Task: estimate the HSE06 hybrid DFT result for monoclinic La2MgTiO6 (space group P21/c).
Answer: magnetic moment 0.0 μB per atom

Task: estimate the HSE06 hybrid DFT result for TaCd7Zn8Sn16Sb32 (space group P-4).
Answer: theoretical band gap 0.0 eV

Task: estimate the r2SCAN meta-GGA result for tetragonal MgPt (space group P4/mmm).
Answer: volume 15 Å³ per atom

When Ge3N4 (P31c) is measured, the density is 5.25 g/cm³ (α).
Q: What does HSE06 hybrid DFT give for trigonal Ge3N4 (space group P31c)?
A: The theoretical least direct gap is 3.88 eV, the density is 5.25 g/cm³ and the energy above competing phases is -87 meV/atom.

Task: estimate the r2SCAN meta-GGA result for monoclinic Al2Te3 (space group Cc) (elements: metals) (remark: another defect is cheaper).
Answer: energy of the cheapest swap of two unlike atoms 3.88 eV

Q: What does r2SCAN+DMFT at 600 K with a fixed double counting give for orthorhombic Mn5GeSi2 (space group Amm2) (double counting: fixed, kelvin: 600)?
A: The magnetic ions' share of the states at the poorer edge of the gap by DMFT, taken as 0 if there is no gap or a wide band sets it is 0.00 %.

Task: estimate the r2SCAN meta-GGA result for orthorhombic DyFe5B2 (space group Immm).
Answer: volume 12 Å³ per atom

Task: estimate the HSE06 hybrid DFT result for GaAlP2S8 (space group P222).
Answer: theoretical least direct gap 3.82 eV and theoretical band gap with spin-orbit coupling 3.71 eV